At the HISS level, a regular Si-Si bond with added H and OH near the interface of SiO2 on Si(001) (model 3) (1.6 angstroms inside the silicon from interface 1) (remark: one site in one model; a lower structure may be missing; its depth differs with its charge; not checked against measurements) shows a binding energy (positive if bound) relative to a free H atom and a free OH radical (charge +2 before and after) of 6.71 eV, a binding energy (positive if bound) relative to a free H atom and a free OH radical (charge 0 before and after) of 5.46 eV, a binding energy (positive if bound) relative to a free H atom and a free OH radical (Fermi level at the VBM of Si) of 5.84 eV, a binding energy (positive if bound) relative to a free H atom and a free OH radical (Fermi level at mid-gap of Si) of 5.46 eV and a binding energy (positive if bound) relative to a free H atom and a free OH radical (Fermi level at the CBM of Si) of 5.46 eV.